hybrid DFT (HSE06) gives HfTiN (Cmmm) a computed band-gap energy of 0.0 eV.